DFT results

Q: What does r²SCAN+U give for K4PaPu3O12 in Im-3m?
A: The Pu–O nearest-neighbor distance is 2.13 Å, the Pa–O nearest-neighbor distance is 2.16 Å and the K–O nearest-neighbor distance is 3.03 Å.